First-principles data

Compound	Symmetry	System	Method	Result
BaAu4Bi	F-43m	Ag substituting for Au, 1 in 16	r²SCAN	D(E) averaged from about 0.4 eV below to about 0.4 eV above EF 0.309 states/eV per atom
MgAu2Bi	P4/mmm	neutral Au-on-Mg antisite, 32-atom cell	r²SCAN	D(E) averaged from about 0.4 eV below to about 0.4 eV above EF 0.334 states/eV per atom
MnFe5Al6	#65	cadmium-for-aluminum substitution (CdAl) (next to 6 Al, 6 Fe and 2 Mn), 1 out of 18	GGA-PBEsol	D(E) averaged from about 0.4 eV below to about 0.4 eV above EF 1.034 states/eV per atom; DOS spin polarization near EF -52.31 %; net spin magnetisation per cell 16.14 μB; maximum site-projected spin moment 2.423 μB
Sn3Si4C3	#8	neutral silicon monovacancy (VSi) (next to 3 Si), 30 atoms per supercell	r²SCAN	D(E) averaged from about 0.4 eV below to about 0.4 eV above EF 0.212 states/eV per atom
Zr3Ag	#223	palladium-for-silver substitution (PdAg), 25% Pd doping	HSE	D(E) averaged from about 0.4 eV below to about 0.4 eV above EF 0.837 states/eV per atom
SrPd4Al8	C2/m	-	r²SCAN	D(E) averaged from about 0.4 eV below to about 0.4 eV above EF 0.269 states/eV per atom
TaW3S5Se3	#6	-	r²SCAN+D3(BJ)	D(E) averaged from about 0.4 eV below to about 0.4 eV above EF 0.210 states/eV per atom
LaTa4O12	#229	-	HISS+SOC	D(E) averaged from about 0.4 eV below to about 0.4 eV above EF 0.268 states/eV per atom
Y2Ni3TiGe4	#21	-	LDA	D(E) averaged from about 0.4 eV below to about 0.4 eV above EF 0.528 states/eV per atom
PtPd3Ag2	#11	-	GGA-PBEsol	D(E) averaged from about 0.4 eV below to about 0.4 eV above EF 0.993 states/eV per atom; shear modulus (VRH average) 59.51 GPa; aggregate Young's modulus Y (VRH) 161.2 GPa; polycrystalline Poisson's ratio ν (Hill average) 0.354; polycrystalline longitudinal elastic wave velocity vl 4.461 km/s; S-wave velocity of the polycrystalline material 2.118 km/s
Zn3In2Ge3N8	#35	neutral nitrogen monovacancy (VN) (next to 3 Ge and 1 In), 32 atoms per supercell	GGA-PBEsol	D(E) averaged from about 0.4 eV below to about 0.4 eV above EF 0.163 states/eV per atom
Ba2CuO3	#71	yttrium-for-barium substitution (YBa), 10% Y doping	GGA-PBEsol	D(E) averaged from about 0.4 eV below to about 0.4 eV above EF 0.179 states/eV per atom